formula, system, functional, remark, ⁷¹Ga QCC (C_Q) [MHz], electric field gradient asymmetry parameter
a-InGaZnO4 obtained at a quenching rate of 270 K ps⁻¹, "Ga atom (bonded to 4 O; 3.73 Å from the defect) at an O vacancy (charge +2; the missing O was bonded to 1 Ga and 2 Zn; nearest metals Ga at 2.0 Å, Ga at 3.0 Å, Zn at 3.0 Å, Zn at 3.0 Å and Ga at 3.1 Å)", r2SCAN meta-GGA, such values missed their lab check; a learned potential made the glass; includes a lasting rearrangement of the glass, -9.8, 0.88